rev-vdW-DF2 gives Zn* on Mo(110) with 14.3 pre-adsorbed Zn* per nm² (slab cell with a surface area of 1.12 nm²) a shortest bond from adsorbate Zn to surface Zn of 2.52 Å.